Computed values

Within r2SCAN molecular dynamics, the recoil ejection of Pt from the surface of clean Pt(100) (kick along the outward normal to the Pt atom, which has 8 Pt-Pt bonds to the surface and is outermost, 1.23 nm² cell at 0 K, one trajectory after a recoil of 7.418 eV) is found to have a kinetic energy of Pt along the surface normal at t = 214.26 fs of 0.63 eV and a kinetic energy of Pt along the surface normal at t = 286.26 fs of 0.41 eV.